Simulation summary

initially bare ZrN(100), after adsorbing 9.5 S per nm², 0.84 nm² cell
functional: r2SCAN+rVV10
remark: a rebuilt layer, which a real surface needn't reach; the slab may be too thin
mean Bader charge (added S bonded to 3 Zr): -0.99 e
mean S-Zr bond length (added S bonded to 3 Zr): 2.547 Å

surface formed by adsorbing HBr on bare rutile GeO2(110) at an areal density of 2.8 nm⁻², surface unit cell of 1.07 nm²
functional: r2SCAN+rVV10
remark: sensitive to the slab's thickness
mean Bader charge (added Br bonded to 1 Ge): -0.49 e
mean Br-Ge bond length (added Br bonded to 1 Ge): 2.413 Å

(10-10) surface of GaN, capped with one OH per top-layer Ga and one H per top-layer N, after uptake of 2.0 HF per nm², surface unit cell of 0.99 nm²
functional: r2SCAN+rVV10
remark: a rebuilt layer, which a real surface needn't reach
mean Bader charge (added H bonded to 1 O): 0.63 e
mean H-O bond length (added H bonded to 1 O): 0.982 Å

bare Ru(10-10) following nitrogen adsorption, 13.1 × 10¹⁴ cm⁻² N added, surface unit cell of 0.92 nm²
functional: r2SCAN+rVV10
remark: a rebuilt layer, which a real surface needn't reach; r2SCAN+rVV10's magnetism here may be an artefact
mean Bader charge (added N bonded to 3 Ru): -0.91 e
mean N-Ru bond length (added N bonded to 3 Ru): 1.918 Å